InAlN2 (Pmn21), at 6 GPa by MACE-MPA-0 (machine-learned potential) (remark: without LO-TO splitting) -> highest zone-center phonon 744 cm-1
Cs2Bi2Ni2O7 (P-3m1) by PBE+U -> largest spin moment on one atom 2.040 μB